Simulation summary

crystal & case & method & remark & result \\
\hline
Ge(100)-(2×1), with one H on each dimer atom & etch step (*Ge)2(*GeH)Ge• + COF2(g) → (*Ge)2(*GeH)GeF + COF(g) (the dangling bond taking F from COF2), 1.28 nm² cell & r²SCAN+rVV10 & not checked against measurements & reactant adsorption energy (negative if bound) -0.24 eV; E_rxn (non-interacting products minus non-interacting reactants) 0.45 eV; adsorbed product complex energy with respect to the isolated reactants 0.13 eV; desorption energy of the gas-phase product 0.32 eV \\
bare GaAs(111)A-(2×2) & reaction PH2C(CH3)3(g) → PHC(CH3)3* + H* (dissociative adsorption; PHC(CH3)3 goes to the Ga atom and H to the As atom) at two bonded surface atoms (bare Ga and bare As), in-plane supercell area 1.66 nm² & rev-vdW-DF2//r²SCAN+rVV10 & not checked against measurements & adsorption energy before reaction (negative if bound) -0.76 eV; reaction energy from separated reactants to product -0.20 eV \\
bare amorphous Al2O3 & etch step CH3Cl(g) → CH3 (on 1 O) + Cl (on 1 Al), with the surface's O-Al and O-Al formed, and O-Al parted (CH3Cl breaking its C-Cl bond), 1.11 nm² cell & HSE06-D3(BJ)//r²SCAN+rVV10 & not checked against measurements; one patch of a glass that a learned potential made & reactant adsorption energy (negative if bound) -0.83 eV; product energy relative to the separated reactants -1.63 eV \\
Si(111), with one H on each top Si atom & etch step Cl2(g) → Cl (on a further Si) + Cl (on its neighbour Si), with the surface's Si-Si and Si-Si parted, and Si-H formed (the first reaction of Cl2 near the Si-Si back bond of (*Si)3SiH), 1.15 nm² cell & RPBE//r²SCAN+rVV10 & not checked against measurements & adsorption energy before reaction (negative if bound) 0.15 eV; reaction energy relative to the separated reactants -0.40 eV \\
hydroxylated monoclinic ZrO2 (-111) with a bridging OH density of 4.5 nm⁻² & reaction O-H* + AlEt3 → O-AlEt2* + C2H6 (first ligand exchange), A_cell = 1.33 nm² & rev-vdW-DF2//r²SCAN+rVV10 & not checked against measurements; includes a rearrangement of the surface & reactant adsorption energy (negative if bound) -1.89 eV \\
six-coordinate site of α-AlF3(01-12) & ligand transfer F* + SOCl2 → Cl* + SOFCl, which hands Cl to a top Al atom (originally bonded to 6 F), 1.92 nm² slab cell & ωB97M-V//r²SCAN+rVV10 & not checked against measurements & adsorption energy before reaction (negative if bound) -1.61 eV; energy of the separated products relative to the separated reactants 0.15 eV; final-state energy before desorption, relative to the separated reactants -0.86 eV; product desorption energy 1.01 eV \\
amorphous Si3N4 with 4.3 NH2 and 4.3 NH per nm² & etch step (*N)SiF3 + HF(g) → *NH + SiF4(g) (HF breaking the last Si-N back bond, with a neighbouring group of the surface as the proton's relay; once the site has reacted with 2 HF), at the Si that starts bonded to F at 1.58, F at 1.58, F at 1.58 and N at 1.67 Å, whose 1.67 Å bond breaks, 1.16 nm² cell & RPBE//r²SCAN+rVV10 & not checked against measurements; one patch of a glass that a learned potential made; one site of one small amorphous model; the surface is metastable, as it has a lower form & reactant adsorption energy (negative if bound) -0.40 eV; reaction energy E_rxn (separated reactants to separated products, best of the sites sampled) -0.52 eV \\
fluorinated rutile TiO2(110) (5.2 terminal F/nm², 5.2 bridging F/nm²) & etch step *TiF + HF(g) → *TiF-F + H (on 1 O) (HF splitting its H-F bond), 1.15 nm² slab cell & ωB97M-V//r²SCAN+rVV10 & not checked against measurements; sensitive to the slab's thickness; the surface is metastable, as it has a lower form & adsorption energy before reaction (negative if bound) -0.26 eV; reaction energy relative to the separated reactants 0.74 eV \\